Computed values

formula & space group & system & theory & remark & formation energy at the VBM for charge state +1 [eV] & formation energy at the VBM for charge state 0 [eV] & formation energy at the VBM for charge state -1 [eV] & E_form (EF at midgap) [eV] \\
\hline
tetragonal GeSi3 & P-4m2 & point defect Re_Ge, chemically ordered alloy, growth conditions giving the lowest formation energy, Δμ(Re) = -1.16 eV, Δμ(Ge) = 0 eV with respect to elemental Re and Ge & r²SCAN with HSE06 band edges & not checked against measurements & 3.92 & 3.90 & 4.23 & 3.77 \\